crystal; method; remark; n-SBH [eV]; p-SBH [eV]
ZnS(110)–Sr interface; r2SCAN with HSE06 band edges; "this method failed a lab check: a barrier's change between two contacts on one III–V crystal; this method failed a lab check: a barrier's change between two nitrides or other such compounds on Si or Ge"; 0.69; 2.66
β-Ga₂O₃(010)–CaGe interface; r2SCAN with HSE06 band edges; this method failed its lab check; -0.06; 4.25
Mo(100)/ML GaSe junction; r2SCAN+rVV10 with HSE06 band edges; "the sheet didn't stay whole; this method failed a lab check: a barrier's change between two contacts, against spectra"; 1.758; 1.23
6H-SiC(0001)–ScIr₂ interface; r2SCAN with HSE06 band edges; this method failed its lab check; 1.18; 1.73